{"compound": "MgCdSi2As4", "space_group": "I-4", "method": "Boltzmann equation in r2SCAN", "relative coherence contribution to the lattice thermal conductivity at 300 K (BTE, r2SCAN) [%]": 0.69, "lattice thermal conductivity anisotropy ratio κ_max/κ_min at 300 K (BTE, r2SCAN)": 1.13, "300 K lattice thermal conductivity (LTC) in the lowest-κ direction from r2SCAN Boltzmann transport calculations [W/(m·K)]": 9.48, "average phonon linewidth-to-frequency ratio at 300 K from the Boltzmann transport equation with r2SCAN [%]": 0.73, "orientationally averaged κ_lat at 300 K from r2SCAN [W/(m·K)]": 10.3}
{"compound": "ScO", "space_group": "Pmmn, No. 59", "method": "r2SCAN meta-GGA", "product λ⟨ω²⟩ of EPC constant and mean square phonon frequency in r2SCAN, with any SOC correction [meV²]": 330, "r2SCAN logarithmically averaged phonon energy ħω_log, with the spin-orbit coupling correction if any [meV]": 33.1, "superconducting thermodynamic critical field B_c at T = 0 K [mT]": 0}
{"compound": "O1-NiO2", "space_group": "P-3m1, No. 164", "method": "r2SCAN+U+rVV10", "lattice thermal conductivity along the most conductive direction at 300 K (BTE, r2SCAN+U) [W/(m·K)]": 416.44, "isotope effect (κ_pure − κ_nat)/κ_nat on the lattice thermal conductivity at 300 K (r2SCAN+U with dispersion) [%]": 21.8}
{"compound": "Cu4HfSe4", "space_group": "I-42m, No. 121", "method": "strained cells' stresses (r2SCAN)", "P-wave modulus M as provided to AMSET [GPa]": 108}